PdCd (P4/mmm) by r2SCAN (remark: not checked against measurements) -> squared Drude plasma energy (along a) 39.9 eV², squared Drude plasma energy (along c) 74.4 eV²
LiIrAl2 (Fm-3m) by r²SCAN + SOC (remark: not checked against measurements) -> squared Drude plasma energy 46.5 eV²